According to B3LYP-D4/C-PCM, the intermediate in the aqueous cleavage of the Ge-Se bond of GeH2(OH)-SeGeH3 (a cluster model of GeSe) by HF (3 further explicit waters, etchant at 1 mol/L, associative path; at this point: adduct) has an internuclear distance of the scissile Ge–Se bond to the leaving group of 2.590 Å, a new-bond length d(Ge–F) of 1.980 Å and a new bond–leaving group bond angle of 176 °.